## orthorhombic Ti3WO8(001) surface in Immm, 10.0 Å film
r2SCAN results
E_surf: 0.67 J m⁻²

## hexagonal Au3Pt(11-20) surface in P-6m2, 8.4 Å film
LDA results
workfunction: 5.30 eV